Simulation summary

We ran PBEsol on a neutral missing antimony atom (site 2 of 3) in InAl3PSb3 in Pmm2, #25 (32-site supercell, all Δμ = 0 relative to the elemental phases) (remark: doubtful: the cell, or its vacuum, may be too small for this result) and found that its formation energy is 2.11 eV.
We ran PBEsol on calcium substituting for scandium in RbKSc2S4 in P-6m2, #187 (1/8 substitution) and found that its substitution energy is 1.93 eV.
When W8Cr in I4/mmm, #139 is calculated with PET-OMat-S (machine-learned potential), the formation energy is 0.04 eV per atom.
We ran HSE06 on the (100) surface of Sn2Ge3SeTe4 in Imm2 (4.2 Å film) and found that its ionization energy is 4.67 eV.
When nickel substituting for copper in wurtzite-stannite MgCu2SiSe4 (1/8 substitution) is calculated with PET-OMat-S (machine-learned potential), the substitution energy is 0.64 eV.
We ran rev-vdW-DF2 on Y6C3BrCl5 in Cm and found that its volume is 21.9 Å³ per atom.
When the (100) surface of UBiTe in P4/nmm (10.9 Å film) is calculated with PBEsol+D4, the magnetic moment is 0.87 μB per atom.
When the (010) face of Mg2Pd3Zn4 in C2/m, #12 (5.9 Å slab) is calculated with r²SCAN, the mean distance to the nearest neighbour is 2.591 Å, the distance between the film's outermost nuclei is 4.207 Å and the shortest distance between two atoms is 2.531 Å.